PBEsol gives the Ba-La-Pt compound BaLa<sub>2</sub>Pt [R-3m] a formation energy from the elements of -0.49 eV per atom.

AM05 predicts that the (10-10) surface of Ni2AuCuSn4 [P-3m1] (7.0 Å film) has an electronic DOS in a window of about ±0.2 eV centered on the Fermi energy of 0.591 states/eV per atom.

HSE06 gives Pt2CuAl [I4/mmm] an electronic DOS in a window of about ±0.2 eV centered on the Fermi energy of 0.185 states/eV per atom and an average v<sub>F</sub> of 12.25 10⁵ m/s.

r²SCAN+rVV10 predicts that the (101) facet of strontium palladium silicide (SrPd<sub>4</sub>Si<sub>4</sub>) [I4/m] (8.0 Å slab) has a vacuum work function of 4.55 eV.

r2SCAN gives the Cr<sub>3</sub>CAs (110) surface [Cmcm] (11.2 Å slab) (remark: not the ground state; doubtful) a surface formation energy of 1.44 J/m2.

HSE06 predicts that titanium molybdenum silicide (Ti<sub>4</sub>MoSi<sub>3</sub>) [Cmmm] has an electronic DOS in a window of about ±0.4 eV centered on the Fermi energy of 0.553 states/eV per atom.

HSE06 predicts that Cr-site Fe in Hf-Mo-Cr compound Hf<sub>2</sub>Mo<sub>3</sub>Cr [R-3m] (site fraction 1/4) has an electronic DOS in a window of about ±0.4 eV centered on the Fermi energy of 0.543 states/eV per atom, a DOS spin polarization near E<sub>F</sub> of 10.84 %, a total spin magnetic moment of the cell of 6.312 μB and a max. atomic spin moment m<sub>s</sub> of 3.183 μB.

HISS predicts that a (100) film of RhCo2Pt (about 7 Å thick, with Ni for the outermost Co) has an electronic DOS in a window of about ±0.2 eV centered on the Fermi energy of 0.268 states/eV per atom, a DOS spin polarization near E<sub>F</sub> of 11.70 % and a max. atomic spin moment m<sub>s</sub> of 2.408 μB.

PBEsol gives Al-site Hg (site 1 of 2) in indium aluminum nitride (In<sub>3</sub>AlN<sub>4</sub>) [Pm] (site fraction 1/4) (remark: doubtful) a total spin magnetic moment of the cell of 0.281 μB and a max. atomic spin moment m<sub>s</sub> of 0.102 μB.

rVV10 gives cadmium indium selenide (CdIn<sub>7</sub>Se<sub>8</sub>) [Pm] (middle impurity pair) a defect pairing energy (negative when pairing is favourable) of 0.146 eV.

r²SCAN+D3(BJ) gives indium gallium selenide (InGaSe<sub>2</sub>) [C2/m] a computed E<sub>g</sub> of 1.06 eV.

PBEsol gives the Ba-Au-Cu compound Ba<sub>3</sub>Au<sub>4</sub>Cu<sub>2</sub> [C2/m] a formation energy from the elements of -0.49 eV per atom.